reaction chd* → cyclo[CH2CHCHCHCHCH]* + H* on Ru(0001) precovered with 3.1 Me-amd per nm², 1.59 nm² cell, Me-amd: N,N'-dimethylacetamidinate, chd: 1,3-cyclohexadiene by optB88-vdW//rev-vdW-DF2 (remark: the same calculation in rev-vdW-DF2 missed its lab check on clean surfaces' barriers; any barrier to entering the layer is left out) -> energy of the transition state relative to the gas-phase reactant 0.42 eV